PBEsol predicts that Ga2In4P3As3 in No. 8 ((001) in-plane biaxial strain of -1%) (remark: doubtful: the gap is so narrow that the bands may be inverted) has an electron effective mass of 0.03 mₑ.

PBEsol gives FeBi2ScO6 in No. 146 (remark: doubtful) an electron effective mass of 3.44 mₑ.

r2SCAN predicts that Cd5PbS2Se4 in No. 8 (under uniaxial strain of +1.5% in the [010] direction, other dimensions fixed) has an electron effective mass of 0.22 mₑ.

PBEsol predicts that ZnCdMgTe3 in No. 156 ((0001) in-plane biaxial strain of +1%) has an electron effective mass of 0.09 mₑ.

PBE predicts that ordered Sn0.75Ge0.25O2 in No. 12 ((001) in-plane biaxial strain of +1%) has an electron effective mass of 0.16 mₑ.

vdW-DF-C09 predicts that ordered Hf0.75Ti0.25S2 in No. 115 (constrained to the Hf3ZrS8 lattice) has an electron effective mass of 0.20 mₑ.

LDA predicts that Ti3Sr2BaO9 in No. 123 (uniaxial [110] strain of +1.5%) has an electron effective mass of 0.53 mₑ.

PBEsol gives SnTiBa2O6 in No. 25 (uniaxial [001] strain of -0.8%) an electron effective mass of 0.35 mₑ.

BLYP+D3 gives ordered CuIn0.5Al0.5Te2 in No. 82 an electron effective mass of 0.06 mₑ.

GLLB-SC predicts that orthorhombic perovskite TiBaO3 (uniaxial [100] strain of +4.5%) has an electron effective mass of 1.31 mₑ. Measurements on unstrained TiBaO3 (P4mm) find an electron mass of 6.5 m_e.

LDA predicts that CuAu-I Ga0.5Al0.5As (uniaxial [100] strain of -1.5%) has an electron effective mass of 0.14 mₑ.

rSCAN gives ordered InGa0.5Al0.5O3 in No. 187 ((11-20) in-plane biaxial strain of -1%) an electron effective mass of 0.26 mₑ.

GLLB-SC gives cubic SnBaO3 in No. 221 an electron effective mass of 0.23 mₑ. In experiments on SnBaO3 (cubic perovskite, Pm-3m), the electron mass is 0.36 m_e (film, 7.6e+20 carriers per cm³, heavily n-type doped, nonparabolic band).

LDA predicts that Zr3TiO6Se2 in Pm (remark: doubtful) has an electron effective mass of 2.24 mₑ.

PBEsol predicts that Nb3Al3N8 in No. 6 (constrained to the Al3V3N8 lattice) has an electron effective mass of 0.87 mₑ.

PBE predicts that AlScLu2O6 in No. 123 has an electron effective mass of 0.47 mₑ.

PBE gives Li2TaAsO6 in P4/m an electron effective mass of 0.32 mₑ.

r2SCAN+D3(BJ) gives ordered Ca0.5Sr0.5SnO3 in No. 38 an electron effective mass of 0.24 mₑ.

BLYP gives PdNa2C2 in No. 164 (external pressure of 10 GPa) an electron effective mass of 0.21 mₑ.

optB88-vdW predicts that ordered Ba0.5Ca0.5TiO3 in No. 123 has an electron effective mass of 0.57 mₑ.

SCAN gives In2SeS in R3m an electron effective mass of 0.12 mₑ.

PBEsol predicts that ordered In0.5Ga0.5N in No. 156 has an electron effective mass of 0.05 mₑ.

rev-vdW-DF2 predicts that ordered W0.5Mo0.5STe in No. 8 has an electron effective mass of 0.55 mₑ.

PBEsol predicts that Ba2ZrTiO6 in P4/mmm (at 4 GPa) has an electron effective mass of 0.66 mₑ.

LDA predicts that ordered AgCl0.5I0.5 in No. 166 (remark: doubtful: the gap is so narrow that the bands may be inverted) has an electron effective mass of 0.18 mₑ.

SCAN predicts that a sheet of InS has an electron effective mass of 0.38 mₑ.

PBE gives SnSiGe2O8 in P2/m (+3.38% shear strain between [001] and [010]) an electron effective mass of 0.24 mₑ.

PBE gives gamma-TeO2 in P212121 (-1% biaxial strain in the (100) plane) an electron effective mass of 0.70 mₑ.

PBEsol predicts that AlSb ((111) in-plane biaxial strain of +3%) has an electron effective mass of 0.16 mₑ. Experiment gives unstrained AlSb (F-43m) an electron mass of 0.3 m_e (mean value).

mBJ predicts that TiO2 in P3221 (+0.75% biaxial strain in the (0001) plane) has an electron effective mass of 1.32 mₑ. In experiments on unstrained TiO2 (anatase, I41/amd), the electron mass is 1 m_e (approximate).

WC predicts that ZrBaO3 in No. 140 has an electron effective mass of 0.50 mₑ.

PBE gives CaCO3 in No. 62 an electron effective mass of 1.39 mₑ.